PBEsol run on CrMn2Co in P4/mmm, (110) surface, 6.0 Å film (remark: doubtful) finished: work function = 4.88 eV
r²SCAN run on ordered In0.5Al0.5As0.5Sb0.5 in P3m1, trigonal, neutral antisite Al on the Sb sublattice, supercell of 36 atoms finished: mean outward shift of the defect site's first shell of neighbours = -0.067 Å, largest shift of a host atom = 0.163 Å
GW (G0W0@r2SCAN) run on Sr5As3H in P63/mcm, P substituting for As, 1 in 12 finished: theoretical widest gap near the Fermi level = 1.564 eV, theoretical gap between filled and empty levels = 1.564 eV
r2SCAN+SOC run on MAX-phase GaTi2C, Pb replacing Ti, 1 in every 16 substituted (remark: doubtful: it includes the strain energy of another functional's geometry) finished: substitution energy = 5.15 eV
WC run on barium iridium rhodium silicide BaIrRhSi2 in I-4m2, tetragonal, (1 0 0)-oriented surface, thickness t = 8.2 Å finished: work function = 3.77 eV
r2SCAN+SOC run on Ba-Ir-Pt-Ga compound BaIrPtGa2 in P4/nmm, tetragonal, neutral missing Ga atom (5-fold site), 30-atom supercell, elemental reference states (remark: doubtful: it includes the strain energy of another functional's geometry) finished: formation energy = 2.79 eV
rVV10 run on vanadium cadmium bromide V2CdBr6 in C2/m, monoclinic, 2D form, 1 layer thick (remark: not the ground state) finished: ionization energy = 4.88 eV
PBEsol run on Sc-Zn compound ScZn2 in P-62m, hexagonal finished: density of states within about 0.4 eV of the Fermi level = 0.540 states/eV per atom
PBEsol run on Ti-V-Al compound Ti4VAl in Amm2, orthorhombic (remark: doubtful: the cell and its end members may not have kept one structure) finished: energy of mixing from V5Al and Ti5Al in the Cmmm structure = 41.19 meV/atom
r2SCAN+D3(BJ) run on ordered In0.5Al0.5P in Cm, monoclinic, neutral F interstitial, 36-atom supercell, elemental reference states (remark: doubtful: it includes the strain energy of another functional's geometry) finished: formation energy = -2.21 eV
PBEsol run on lithium cadmium indium telluride LiCdInTe3 in P1, triclinic finished: volume = 32.9 Å³ per atom
r²SCAN run on scandium thallium indium bromide ScTl2InBr6 in R3, rhombohedral, neutral missing Tl atom (site 2 of 2), 30-atom supercell, elemental reference states finished: formation energy = 1.86 eV